Calculated properties

1. N on O's site in amorphous InGaZnO4 of low density (4.75 g/cm³), at an O site originally bonded to Ga at 1.83 Å, Ga at 1.85 Å, Zn at 1.90 Å: hybrid DFT (HSE06) (remark: a learned potential made the glass; not checked against measurements, and a related check on crystals missed; one site in one model) reaction energy of filling the O vacancy (negative if favourable) (from ½N2, charge 0 when empty and -1 when filled, Fermi level at the conduction band minimum) 0.66 eV, reaction energy of filling the O vacancy (negative if favourable) (from ½N2, charge +2 when empty and -1 when filled, Fermi level at the conduction band minimum) -0.10 eV